Computed values

Task: estimate the LDA result for AsSO3F (P21/m, monoclinic).
Answer: volume 14.6 Å³/atom